First-principles data

According to r2SCAN meta-GGA, orthorhombic Ni2InGe (Pmmn, orthorhombic) has an average volume per atom of 15.3 Å³/atom.
At the r2SCAN+rVV10 level, orthorhombic FeCo3Ge (Cmcm, orthorhombic) shows an average volume per atom of 11.3 Å³/atom.
At the r2SCAN meta-GGA level, monoclinic BaRhBi (C2/m, monoclinic) shows an average volume per atom of 30.3 Å³/atom.
According to HSE06 hybrid DFT, tetragonal MgBeSn2P4 (I-4, tetragonal) has an average volume per atom of 22.2 Å³/atom.
At the r2SCAN+U level, tetragonal Zn3CoFe8O16 (P-4m2, tetragonal) shows an average volume per atom of 10.8 Å³/atom.
At the r2SCAN meta-GGA level, tetragonal Al2BiP (I-42d, tetragonal) shows an average volume per atom of 25.6 Å³/atom.
According to r2SCAN meta-GGA, cubic BaSrLuBiO6 (F-43m, cubic) has an average volume per atom of 15.2 Å³/atom.
According to r2SCAN meta-GGA, wurtz-stannite Cu2FeSiS4 has an average volume per atom of 17.9 Å³/atom.